- Ni(CH2CHCH2)* → Ni* + CH2CHCH2* on the Ni/Si-terminated NiSi(111) surface: rev-vdW-DF2 (remark: the saddle has no imaginary mode on a rigid slab) Ni-C distance in the transition state (breaking bond) 3.09 Å, net Bader charge on the adsorbate in the transition state -1.11 e, zero-point correction to the forward barrier 0.00 eV
- Ni(CO)4* dissociation into Ni(CO)3* and CO* on the Al/Ni-terminated NiAl(110) surface: rev-vdW-DF2 Ni-C distance in the transition state (breaking bond) 1.95 Å, magnitude of the transition state's imaginary frequency (rigid slab) 103 cm-1, net Bader charge on the adsorbate in the transition state -1.00 e, zero-point correction to the forward barrier -0.03 eV
- the reaction Ni(CH2CHCH2)(CH2CHCH)* → Ni(CH2CHCH2)* + CH2CHCH* on Ni(111): rev-vdW-DF2 (remark: the saddle has no imaginary mode on a rigid slab) Ni-C distance in the transition state (breaking bond) 3.12 Å, net Bader charge on the adsorbate in the transition state -0.73 e, zero-point correction to the forward barrier -0.07 eV
- reaction Ni(CH2CHCH2)* → Ni* + CH2CHCH2* on Si-terminated NiSi2(111): rev-vdW-DF2 (remark: the saddle is mainly another motion than the bond's breaking) Ni-C distance in the transition state (breaking bond) 2.02 Å, magnitude of the transition state's imaginary frequency (rigid slab) 19 cm-1, net Bader charge on the adsorbate in the transition state -0.58 e, zero-point correction to the forward barrier -0.02 eV
- reaction Ni(iPr-dad)* → Ni* + iPr-dad* on Ni-terminated δ-Ni2Si(100) (axes b < a < c), iPr-dad: 1,4-diisopropyl-1,4-diazabutadiene: rev-vdW-DF2 (remark: an earlier saddle may be higher) Ni-C distance in the transition state (breaking bond) 2.92 Å, magnitude of the transition state's imaginary frequency (rigid slab) 41 cm-1, net Bader charge on the adsorbate in the transition state -0.38 e, zero-point correction to the forward barrier 0.02 eV